Q: What does r2SCAN+U give for Cs2NiO2 (I4/mmm)?
A: The elastic shear modulus is 10 GPa and the modulus of elasticity is 27 GPa.

Task: estimate the Boltzmann equation in r2SCAN result for Cs8AuTl3In8 (R-3c) (temperature: 300).
Answer: average κ<sub>L</sub> (r2SCAN, 300 K) 0.18 W/mK, lowest principal lattice thermal conductivity at 300 K from the phonon Boltzmann equation with r2SCAN force constants 0.17 W/mK, ratio of κ<sub>L</sub> in the most conductive direction to that in the least conductive at 300 K (Boltzmann transport, r²SCAN) 1.06, mean relative phonon linewidth at 300 K (BTE, r2SCAN) 7.74 % and wave-like tunneling fraction of the lattice thermal conductivity at 300 K from the Boltzmann transport equation with r2SCAN 38.07 %

Q: What does r2SCAN meta-GGA give for cubic Zr<sub>7</sub>Hg (Fm-3m, No. 225)?
A: The volume is 22.7 Å3/atom.

Q: What does r2SCAN meta-GGA give for tetragonal Ba<sub>4</sub>HgAl<sub>6</sub>O<sub>14</sub> (I-42m, No. 121)?
A: The electronic part of the relative permittivity at the r²SCAN level is 2.79.